First-principles data

Hf3Ti2Ge3 [P63/mcm, No. 193], neutral missing Ti atom (v_Ti), 32-atom supercell, referenced to the pure elements by r2SCAN → defect formation energy 2.61 eV